Simulation summary

Compound & Space group & System & Method & E$_{mix}$ [meV per atom] & Regular solution parameter Ω [eV per shared site] & Spin magnetisation per atom [μB per atom] & Crystal density [g/cm3] & Relative volume deviation from Vegard's law [%] \\
\hline
V0.5Mn0.5O2 & Pnma & random alloy & r²SCAN+U & -14.3 & -0.172 & 0.67 & 4.51 & 1.1 \\